First-principles data

O at the Σ7 (111) twist grain boundary in fcc Cu, most stable interstitial site, one solute atom per 1.16 nm² by DFT (r2SCAN) (remark: this method missed its lab check) -> segregation energy with respect to the interstitial solute in bulk Cu (negative if bound) -0.79 eV